When a shorted capacitor of polar (Pca21) Hf0.5Zr0.5O2 (001) between N-ended TiN(111) electrodes (8 cation planes thick, ordered alloy, rock-salt TiN strained to fit the film, abrupt single-domain model, polarization counted from cubic fluorite, with 1/2 O added and 1/2 H added for each outermost cation at its top interface, polarized toward the top interface) is calculated with r2SCAN+rVV10 (remark: not checked against measurements; an electrode reconstructed; an electrode reconstructed in the reference capacitor), the top-interface n-type SBH change from its stoichiometric value is -1.89 eV.

We ran TASK on r2SCAN+rVV10 geometries on a shorted capacitor of polar (Pca21) HfO2 (001) between W(110) electrodes (8 cation planes thick, bcc W strained to fit the film, abrupt single-domain model, polarization counted from cubic fluorite, with 1/2 N added for each outermost cation at its top interface, polarized toward the top interface) (remark: not checked against measurements) and found that its top-interface n-type SBH change from its stoichiometric value is -0.41 eV.

We ran TASK on r2SCAN+rVV10 geometries on a shorted capacitor of polar (Pca21) HfO2 (111) between Ru(0001) electrodes (6 cation planes thick, hcp Ru strained to fit the film, abrupt single-domain model, polarization counted from cubic fluorite, with 1 O added for each outermost cation at its top interface, polarized toward the top interface) (remark: not checked against measurements) and found that its top-interface n-type SBH change from its stoichiometric value is 0.84 eV.

We ran r2SCAN+rVV10 on a shorted FeCAP made of (111)-oriented Pca21 Hf0.5Zr0.5O2 and Ru(0001) electrodes (6 cation planes thick, ordered alloy, hcp Ru strained to fit the film, abrupt single-domain model, polarization counted from cubic fluorite, with Sr in place of all the outermost cations and 1 O removed for each outermost cation at its top interface, polarized toward the top interface) (remark: not checked against measurements; rough, as the potential in the film isn't linear) and found that its top-interface n-type SBH change from its stoichiometric value is 0.65 eV.